DFT results

- hexagonal La2O3 [P-3m1], interstitial Ag: r2SCAN Bader charge of the Ag atom in charge state +3 0.88 e, Bader charge of the Ag atom in charge state +2 0.74 e, Bader charge of the Ag atom in charge state +1 0.54 e, Bader charge of the Ag atom in charge state -1 -0.37 e
- one Fe atom on substrate-free monolayer 1H-MoTe2 with one vacant Mo site, at its adsorption site: r²SCAN+rVV10 (remark: this method missed its lab check) out-of-plane distance from the centre plane of the sheet 0.00 Å
- amorphous 2:1:1 indium-gallium-zinc oxide, Ga atom (neighbours O at 1.83, 1.87, 1.88 and 1.92 Å; nearest metal Ga at 2.73 Å; 2.25 Å from the defect) at an O vacancy (charge +2; the missing O was bonded to 2 Ga and 1 Zn; nearest metals Zn at 2.0 Å, Ga at 2.2 Å, Ga at 2.3 Å, Ga at 2.5 Å and Ga at 3.3 Å): r²SCAN ΔSCF (remark: not checked against measurements; a learned potential made the glass; without the cell's charged background, about 0.2 eV higher per unit of positive charge) gallium 2p core-level binding energy minus its mean value in the film without defects 0.94 eV
- the gas-phase dissociative ionization e⁻ + GeCl3(dmp) → GeCl3⁺ + dmp + 2 e⁻, dmp: 3-dimethylaminopropyl: ωB97M-V//ωB97X-D3(BJ) (remark: not checked against measurements) thermochemical onset at 0 K 11.90 eV
- acid dissociation [MoOCl(OH)2(H2O)2] ⇌ [MoOCl(OH)3(H2O)]⁻ + H⁺ in water: ωB97M-V/C-PCM//B3LYP-D4 with no outer waters and a literature proton hydration energy (remark: the same calculation in ωB97M-V/SMD missed its lab check) −log₁₀ Ka (T = 25 °C) 1.6
- third transition state in the aqueous cleavage of the Si-N bond of Si(SiH3)(NH2)2-NHSiH3 (a cluster model of silicon-rich nitride) by acid hydrolysis with H3O⁺, 3 further explicit waters, etchant at 1 mol/L, associative path; at this point: H transfer: B3LYP-D4/C-PCM internuclear distance of the scissile Si–N bond to the leaving group 1.815 Å, abs(ν_imag) 881 cm⁻¹
- gaseous Ir(C2H4), name: (ethylene)iridium: ωB97M-V//ωB97X-D3(BJ) (remark: not checked against measurements; unsure, as CCSD(T) disagrees; spin-contaminated) vertical electron affinity 0.41 eV
- amorphous 2:2:1 indium-gallium-zinc oxide, Ga atom (bonded to 4 O; 3.51 Å from the defect) at interstitial H (charge +1; as a hydroxyl; nearest metals Ga at 2.3 Å, Zn at 2.6 Å, Ga at 2.9 Å, In at 3.1 Å and Ga at 3.2 Å): HSE06 on r²SCAN geometries (remark: such values missed their lab check; a learned potential made the glass; includes a lasting rearrangement of the glass) ⁷¹Ga quadrupolar coupling constant C_Q -17.7 MHz
- bare Co(0001), acetic acid adsorbed, 0.84 nm² cell, gas at 10 Pa: transition-state theory on r²SCAN+rVV10 log₁₀ of the equilibrium fractional surface coverage of the undissociated molecule at 250 °C, reactions excluded -4.4
- rock-salt MgO, point defect P_O, charge-state-specific ground-state geometry: r2SCAN (remark: the supercell may bias an open shell's anisotropy; not checked against measurements) slope of the defect formation energy versus biaxial strain in the (001) plane (tensile positive) for charge state 0 -301 meV/%, lowest slope of formation energy vs. tensile strain among defect orientations, uniaxial stress along [110], charge 0 -172 meV/%, strain sensitivity of the defect formation energy under [110] uniaxial tensile stress, signed maximum over orientations (q = 0) -114 meV/%
- Yb in place of Li at the 180° domain wall on (11-20) in R3c LiNbO3, the Y wall, charge +2, defect at (0.25, 0.25, 0.25) of the non-polar parent's rhombohedral cell, one defect per 82 Å² of wall: r²SCAN+rVV10 (remark: not checked against measurements) energy barrier for moving the defect-free domain wall over the same wall area 0.212 eV
- BBr2⁺ + Cl + 2e⁻ channel in electron ionization of gaseous BClBr2: PBE0-D3(BJ)//ωB97X-D3(BJ) (remark: not checked against measurements) thermochemical onset at 0 K 12.18 eV
- Sn-doped Ge (Fd-3m, 3.12 at.% substitutional Sn, 1.4×10²¹ cm⁻³), periodic charge-neutral doping, pristine r2SCAN lattice constants, SOC not included, using the L-valley conduction band edge: TASK on r²SCAN geometries (remark: not checked against measurements) relative conduction band velocity at EF assuming one electron per dopant (doped over undoped, with the dopant-array band-folding correction) 1, spectral weight of the unfolded conduction band at the level corresponding to one electron per dopant 97 %, fraction of conduction-band weight on tin at the level one electron per dopant would fill to 2.6 %, wavefunction weight of the undoped conduction band on the replaced atom, at the nominal Fermi level for one electron per impurity atom 3.1 %
- aqueous [ZrCl2(OH)3(H2O)]⁻, octahedral, singlet: B3LYP-D4/C-PCM with no outer waters r(O–H) for the most positive H 0.971 Å, vibrational zero-point energy 162.9 kJ mol⁻¹, coordination number of Zr 6
- atomic Br adsorbed on bare CoSi2(111), ending in a Si-Co-Si trilayer, at an adsorbate coverage of 0.91 per square nanometre: r²SCAN+rVV10 shortest adsorbate–surface Br–Co distance 2.51 Å, shortest adsorbate–surface Br–Si distance 2.35 Å
- HfSiO4 [I4_1/amd], point defect V_Si, charge -1, spin 1/2, about C1 symmetry, nucleus: Si with 4 O at 1.63 Å, 2.91 Å from the atom with the most spin: r²SCAN on HSE06 geometries net unpaired spin inside the atomic Voronoi polyhedron 0.000 electrons
- monoclinic (P21/c) ZrO2 with Y on 6.25% of the cation sites and Ta on 6.25% of the cation sites, clamped to the polar phase's (001) plane at -2% biaxial strain, in its own lowest orientation, one quasi-random Zr28Y2Ta2O64 cell: PBEsol (remark: not checked against measurements) shortest pseudocubic lattice parameter 4.957 Å, median of the three pseudocubic lattice parameters 5.155 Å, longest cell edge in the pseudocubic setting 5.379 Å
- O vacancy plus added NH near the interface between amorphous Al2O3 and the amorphous InGaZnO4 beneath it, 6.4 Å into the a-InGaZnO4 from interface 1: r2SCAN (remark: one site in one model; the defect moves or rebonds away from this site; a lower structure may be missing; the passivant doesn't stay bonded at the defect; not checked against measurements) energy released on binding a free NH radical (positive if bound), charge +2 throughout 0.95 eV
- gaseous CuCl(CO), name: carbonylchlorocopper: B2GP-PLYP-D3(BJ)//ωB97X-D3(BJ) (remark: not checked against measurements) VIE 10.21 eV, IP_ad 10.18 eV, vertical electron affinity 0.30 eV, EA_ad 0.54 eV, anion vertical detachment energy 0.97 eV
- CO adsorbed on Al-terminated Al3Ti(110): detailed balance with unit sticking on RPBE//rev-vdW-DF2 (remark: the same calculation in rev-vdW-DF2 missed its lab check on binding energies) base-10 logarithm of the desorption rate constant in s⁻¹ at 200 °C 7.8, base-10 logarithm of the desorption rate constant in s⁻¹ at 300 °C 9.1, base-10 logarithm of the desorption rate constant in s⁻¹ at 400 °C 10.0
- monoclinic HfO2 [P2_1/c], point defect C_O, on O bonded to 3 Hf at 2.08 Å on average, magnetization 0 μB per cell at charge +4 and 1 μB per cell at charge +3, not the lowest-energy form at charge +4: DD-r²SCAN (remark: it has rearranged away from the named sites; from an extrapolated curve; such barriers missed their lab check, and real ones can be far lower) classical thermal barrier for electron capture from the 1D configuration-coordinate model, starting charge state +4 1.41 eV
- β-Si3N4 [P63/m], vanadium (V, which isn't a vacancy) on Si's site, with the pure elements as reservoirs: rev-vdW-DF2 with HSE06 band edges (remark: not checked against measurements) energy of defect formation with the Fermi level at the gap centre 1.91 eV, preferred defect charge q with the electron chemical potential at mid-gap 0.00 e
- 2×1-reconstructed (100) face of silicon with one hydrogen atom chemisorbed on every dimer atom, band of the rock of CH3 bonded to N (mixed with the rock of CH3 bonded to C; the higher in wavenumber of 2 such; one mode per cell) at the reacting site after the step Si-H* + Hf(NEtMe)4 → Si-NEtMe* + HfH(NEtMe)3, simulation cell of 1.2 nm²: PBEsol (remark: not checked against measurements; the product may have lower forms; rough, from few k-points) IR intensity per cell summed over both in-plane directions 23 km/mol
- gas-phase ion-pair formation e⁻ + Sb(OMe)3 → Sb(OMe)2⁺ + OCH3⁻ + e⁻: r²SCAN-D4//ωB97X-D3(BJ) (remark: not checked against measurements) thermochemical onset at 0 K 8.61 eV